Computed values

compound	system	theory	remark	thermodynamic threshold energy at 0 K [eV]
the gas-phase dissociative electron attachment e⁻ + Rh(Me-amd) → Rh⁻ + Me-amd	Me-amd: N,N'-dimethylacetamidinato	B2GP-PLYP-D3(BJ)//ωB97X-D3(BJ)	not checked against measurements; a ground state's spin is unsure; spin-contaminated; an atom's spin-orbit lowering may be too small	2.01
the gas-phase dissociative electron attachment e⁻ + GaH2(OH) → GaH2⁻ + OH	-	B2GP-PLYP-D3(BJ)//ωB97X-D3(BJ)	not checked against measurements	3.55